| formula | symmetry | case | functional | calculated electronic gap between occupied and empty levels [eV] | cell spin magnetic moment [μB] | maximum atom-resolved spin moment [μB] |
|---|---|---|---|---|---|---|
| AsPN2F4 | Cm | C substituting for N (site 1 of 2), 1 in 6 | HSE06@PBE | 2.459 | 1 | 0.244 |